Simulation summary

- tetragonal PdNb in P4/nmm: r²SCAN volume 17 Å³/atom
- cubic ordered Zr$_{0.5}$Ti$_{0.5}$Ir$_{3}$ in Fm$\bar{3}$m, ε_[001] = +1.6%, uniaxial: PBEsol volume 15 Å³/atom
- orthorhombic Au$_{2}$ZnRh$_{2}$Y$_{3}$ in Ama2: r²SCAN volume 21 Å³/atom
- orthorhombic Ta$_{2}$Se$_{5}$ in Pmmn: r²SCAN+rVV10 volume 32 Å³/atom